α-cristobalite SiO2(101) with 4.9 single silanols per nm², Si atom (in C4H11O2Si; bonded to 2 O and C, and to O of the surface) of the adsorbed product of the step O-Si(nPr)(OMe)2* + H2O → O-Si(nPr)(OH)(OMe)* + MeOH (earlier: Si(nPr)(OMe)3 binds at O-H and loses OMe as MeOH), coverage 0.61 per nm² | HSE06 ΔSCF on r2SCAN+rVV10 geometries (remark: not checked against measurements; the product may have lower forms) | core-level Si 2p3/2 binding-energy shift (relative to Si bonded to 3 O and C in gaseous Si(nPr)(OMe)3) 0.65 eV
clean α-Al2O3(0001), Si atom (in C3H9OSi; bonded to O and 2 C, and to O of the surface) of reacted SiMe3(OMe) (split into C3H9OSi (on Al and O) and CH3 (on Al)), adsorbed at an areal density of 0.73/nm² | HSE06 ΔSCF on r2SCAN+rVV10 geometries (remark: not checked against measurements; other products may be lower) | core-level Si 2p3/2 binding-energy shift (relative to Si bonded to O and 3 C in gaseous SiMe3(OMe)) 0.93 eV